Calculated properties

Formula, Space group, Theory, Bulk modulus [GPa]
Cs2Nb2TeSSe4, P1, PET-MAD-S 1.6 (machine-learned potential), 17
Mg7S2Se2Te3, C2/m, MACE-MPA-0 (machine-learned potential), 52
Ti2MoAl, Fm-3m, PBEsol, 160
HgZn5S4Se2, P3m1, PBEsol, 70